Computed values

dhcp Al, neutral native Al interstitial, 36-atom simulation cell
functional: WC
N(E) within ~0.4 eV of E_F: 0.382 states/eV per atom

SnTiSSe₃ (space group Pm), nanosheet, N = 2 layers
functional: rev-vdW-DF2
remark: doubtful
work function: 5.91 eV